We ran HSE on an O atom (bonded to 1 Zn at 1.99 Å and 3 In at 2.10 to 2.27 Å; 0.2 Å from the defect's centre; 4.1 Å into the amorphous In3GaZn2O8 from the interface) at an O vacancy (charge +2; 4.0 Å into the amorphous In3GaZn2O8 from the interface) in a stack of amorphous HfO$_2$ on an amorphous In$_3$GaZn$_2$O$_8$ substrate (remark: one small model of the interface; atoms move off their sites; the defect has rebonded away from its first site) and found that its q$_{IAO}$(O) in the ground state is -0.94 e. When an O atom (bonded to 1 H at 0.97 Å and 1 Si at 1.58 Å with an angle of 128°; bonded to the added H; 4.2 Å into the amorphous SiO2 from the interface) at an O vacancy with added H (charge +3; 4.6 Å into the amorphous SiO2 from the interface) in a stack of amorphous SiO2 on amorphous InGaZnO4 (model 2) is calculated with HSE (remark: one small model of the interface; includes a wider rearrangement of the stack; atoms move off their sites; the passivant doesn't stay bonded at the defect), the q$_{IAO}$(O) in the ground state is -0.83 e. When an O atom (bonded to 3 Hf at 2.04 to 2.36 Å; 4.7 Å from the defect's centre; 3.3 Å into the amorphous HfO2 from the other interface) at an O vacancy (charge 0; 4.1 Å into the amorphous HfO2 from the interface) in a stack of amorphous HfO$_2$ on an amorphous Al$_2$O$_3$ substrate is calculated with HSE (remark: one small model of the interface), the q$_{IAO}$(O) in the ground state is -0.78 e. When an O atom (bonded to 2 Si at 1.62 to 1.65 Å with an angle of 137°; 2.3 Å from the defect's centre; 1.9 Å into the amorphous SiO2 from the interface) at a Si dangling bond (backed by three O) with added Br (charge 0; 2.9 Å into the amorphous SiO2 from the interface) in a stack of SiO2 on Si(001) is calculated with HSE (remark: one small model of the interface), the q$_{IAO}$(O) in the ground state is -0.91 e. We ran HSE on an O atom (bonded to 1 Al at 1.76 Å, 1 Ga at 1.81 Å and 1 Zn at 2.04 Å; 4.7 Å from the defect's centre; 0.1 Å into the amorphous InGaZnO4 from the interface) at an O vacancy (charge 0; 0.2 Å into the amorphous InGaZnO4 from the interface) in a stack of amorphous Al$_2$O$_3$ on an amorphous InGaZnO$_4$ substrate (remark: one small model of the interface) and found that its q$_{IAO}$(O) in the ground state is -0.95 e. We ran HSE on an O atom (bonded to 2 Hf at 1.95 to 2.06 Å with an angle of 107°; 2.0 Å from the defect's centre; 3.1 Å into the amorphous HfO2 from the SiO2/HfO2 interface nearest the channel's upper face) at an O vacancy (charge +2; 4.5 Å into the amorphous HfO2 from the SiO2/HfO2 interface nearest the channel's upper face) in a stack of HfO$_2$ on Si(001) with an interfacial SiO$_2$ layer (remark: one small model of the interface; includes a wider rearrangement of the stack) and found that its q$_{IAO}$(O) in the ground state is -0.78 e. When an O atom (bonded to 1 S at 1.59 Å and 2 Al at 1.83 to 2.13 Å; bonded to the added S; 1.7 Å into the amorphous Al2O3 from the interface) at an O vacancy with added S (charge +6; 0.9 Å into the amorphous Al2O3 from the interface) in a stack of amorphous Al2O3 on amorphous InGaZn4O7 is calculated with HSE (remark: one small model of the interface; includes a wider rearrangement of the stack; an unsure alignment; atoms move off their sites; the passivant doesn't stay bonded at the defect), the q$_{IAO}$(O) in the ground state is -0.79 e.